Simulation summary

At the ωB97X-D3(BJ) level, the transition state of the gas-phase ligand exchange Rh(EtCp)(chd) + Al(CH3)3 → Rh(CH3)(chd) + Al(EtCp)(CH3)2 (singlet path, step 1 of 2; chd: 1,3-cyclohexadiene) shows a rhodium–carbon distance for the bond that the reaction cleaves of 2.24 angstrom, a Mayer bond index of the Rh-C bond that the reaction cleaves of 1.18, an aluminum–carbon distance for the bond that the reaction cleaves of 2.00 angstrom, a Mayer bond index of the Al-C bond that the reaction cleaves of 0.94, a d(Rh–C) for the bond formed by the reaction of 2.76 angstrom and a Mayer bond order (MBO) of the Rh–C bond created during the reaction of 0.17.